* Ag₂ZnVTe₄ in I-4: AM05 (remark: doubtful: it includes the strain energy of another functional's geometry) ΔEf -0.1 eV/atom
* La₂MgScNi₄Ga₄ in C2/m: PBEsol density of states within about 0.4 eV of the Fermi energy 0.749 states/eV per atom, G_Hill 25.28 GPa, Hill Young's modulus EH 69.53 GPa, Γ-point frequency of the computational cell's topmost phonon branch 283.7 cm⁻¹, mixing enthalpy with respect to P-3m1 LaScNi₂Ga₂ and P-3m1 LaMgNi₂Ga₂ 8.951 meV atom⁻¹, ν (Hill average) 0.375
* ZrRuZn₂ in P4/mmm, on the lattice of ZrRuAu2: PBEsol+DMFT largest persistent d-electron local moment in the paramagnet 0.113 μB, largest unscreened (instantaneous) d-shell local moment 1.470 μB, ratio of the quasiparticle effective mass to the band mass 1.088
* Nb2Pd3 in Immm, +1.5% uniaxial strain along [010]: PBEsol lowest optical phonon frequency at Γ (imaginary shown as negative) 85.97 cm⁻¹